Simulation summary

WS2 (space group P6_3/mmc, No. 194) (polytype 2H, tensile axis [2-1-10], other σij = 0) was studied in r²SCAN+rVV10, where its bond distance r_W–S (bond with the largest elongation, ε_tensile = 12.5%) equals 2.480 angstrom and its bond distance r_W–S (bond with the largest elongation, ε_tensile = 15%) equals 2.495 angstrom.